r2SCAN+rVV10 run on thortveitite-type indium germanate in C2/m, #12, Fe_In defect, sublattice concentration 1/8 finished: net spin moment of the cell = 5 μB, largest spin moment on one atom = 4.067 μB